Computed values

[r2SCAN] Zr₄Si₃Sb₅ [P-4m2]: shear elastic modulus = 77.7 GPa, Young's modulus = 187 GPa, Poisson's ratio ν = 0.21, mass per unit volume = 6.87 g/cm³, modulus of hydrostatic compression = 106 GPa, universal elastic anisotropy index = 0.13
[r2SCAN] Au₅Zn₂Ga₂ [C2/m]: average partial charge on gold by Bader partitioning = -0.53 e, average partial charge on zinc by Bader partitioning = 0.58 e, average partial charge on gallium by Bader partitioning = 0.74 e
[r2SCAN+rVV10] C₁₆H₈N₂ [P-1]: EFG tensor eigenvalue Vzz for N = -8.25 ×10²¹ V/m², nitrogen electric field gradient (EFG) asymmetry parameter = 0.10, absolute value of eQV_zz/h at the nitrogen nucleus = 4.08 MHz, highest nuclear quadrupole resonance frequency of nitrogen = 3.16 MHz
[r2SCAN] Sn₂P₅O₁₅ [Pc]: O 2p electron count per atom (filled states) = 4.8, centre of gravity of the occupied O 2p states with respect to the top of the valence band = -4.73 eV
[r2SCAN+rVV10] PbPdNpSe3 [P21/m]: total magnetic moment per atom = 0.00 μB per atom
[r2SCAN] La₂Pd₃InAl₄ [P-4m2]: optical absorption per unit volume of a small spherical particle in water between 400 and 700 nm = 24 μm²/μm³, optical absorption per unit volume of a small spherical particle in water between 700 and 1350 nm = 6.3 μm²/μm³
[r2SCAN] Y2NiAu [P21/m]: distance between the nearest nickel and gold atoms = 2.76 Å, distance between the nearest yttrium and nickel atoms = 2.90 Å, distance between the nearest yttrium and gold atoms = 2.95 Å
[r2SCAN] Na₆SbO₅I [F-43m]: conduction-band effective mass = 0.44 mₑ